Within MACE-MPA-0 (machine-learned potential), MnCo3 (P63/mmc) (-1% biaxial strain in the (0001) plane) is found to have a strain energy per atom of 2.197 meV atom⁻¹ and an average in-plane stress (σ_xx + σ_yy)/2 (tensile > 0) of -3.263 GPa.
Within r²SCAN, Au4CoSn2S7 (C2) (remark: not the ground state) is found to have a magnetic moment of 0.2 μB/atom.